r²SCAN predicts that Ca3Ru intermetallic in No. 62 has a heat of formation of 0.11 eV atom⁻¹.

r²SCAN gives the calcium yttrium indium oxide Ca2YInO in No. 123 a heat of formation of -1.62 eV atom⁻¹.

r²SCAN+rVV10 gives CuS6Br2 in No. 2 a magnetization M of 0.00 μB per atom.

r²SCAN gives Na2In2S3 in C2/m an energy above the convex hull of 0.0 meV atom⁻¹, an E_coh of 3.30 eV atom⁻¹ and a theoretical density of 3.57 g/cm^3.

r²SCAN gives SnSbF5 in No. 9 a CBM effective mass of 1.40 m_0.

r²SCAN predicts that V4ZnAsN2 in P-6m2 has a worst-axis ρ0λ of 45.7 ×10⁻¹⁶ Ω m².

r²SCAN predicts that Ca2Au5Zn5 intermetallic in No. 47 has a density of states at the Fermi energy including spin-orbit interaction of 0.38 per eV per atom.

r²SCAN gives RbHS2O7 in No. 14 a bulk/shear modulus ratio of 1.99, a longitudinal sound velocity of 2.94 km/s, a S-wave velocity VS of 1.61 km/s, an average sound velocity of 1.80 km/s, a Debye temperature of 217 K and a κ_min of 0.57 W/mK.

r²SCAN predicts that Sr2CuO2(CO3) in I-42m has a magnetization M of 0.00 μB per atom.

r²SCAN predicts that the platinum boride Pt4B in No. 141 has an unscreened Drude plasma frequency ħω_p of 5.73 eV, a smallest principal Drude plasma energy ħω_p of 5.36 eV, a −ε′/ε″ (633 nm) of 0.49, a solar absorptivity of the opaque material of 34 %, a daylight transmittance of a 10 nm film of 31 % and a hyperbolic window width of 0.00 eV.

r²SCAN gives the strontium rhodium palladium arsenide SrRhPdAs2 in No. 119 a mean Sr Bader volume of 18.2 Å^3, a mean Rh Bader volume of 19.6 Å^3, a mean Pd Bader volume of 18.9 Å^3 and a mean As Bader volume of 21.0 Å^3.

r²SCAN gives Y6CSe5 in No. 12 a calculated band gap of 0.00 eV.